Calculated properties

Within GGA-PBEsol, an As₂Fe₄Sc(100) slab [P4₂/mnm] (6.9 Å film) is found to have a magnetic moment per atom of 0.84 μ_B/atom. Within r2SCAN+rVV10, a Co₄Fe₅Ni(110) slab [P4/m] (8.8 Å film) is found to have a magnetic moment per atom of 2.34 μ_B/atom. Ir₂MnNi₆ [P1̄] was studied in r2SCAN+rVV10 (remark: not the ground state), where its magnetic moment per atom equals 0.95 μ_B/atom. Within HSE06+D3(BJ), a sheet of GdTe3 [Cmcm] (2 layers) is found to have a magnetic moment per atom of 1.75 μ_B/atom. P₂PrRu₂ [I4/mmm] was studied in BEEF-vdW, where its magnetic moment per atom equals 0.44 μ_B/atom. MnAl4 [I4/m] was studied in TASK, where its magnetic moment per atom equals 0.51 μ_B/atom. Br₄Cl₂IrK₂ [C2/m] was studied in GGA-PBEsol, where its magnetic moment per atom equals 0.10 μ_B/atom. A sheet of PbMnBr4 [P2/m] (2 layers) was studied in r2SCAN+D3(BJ), where its magnetic moment per atom equals 0.83 μ_B/atom. Within r²SCAN, MnO₇SnSr₃ [I4mm] (remark: not the ground state) is found to have a magnetic moment per atom of 0.25 μ_B/atom. The (110) surface of HfMnIr2 [Fm-3m] (6.7 Å film) was studied in v2-sregTM, where its magnetic moment per atom equals 1.06 μ_B/atom. Within GGA-PBEsol, a CoNb₈(100) slab [I4/mmm] (14.4 Å film) is found to have a magnetic moment per atom of 0.08 μ_B/atom. AgCo₆Ir₄Rh [Fmm2] was studied in GAM, where its magnetic moment per atom equals 1.07 μ_B/atom.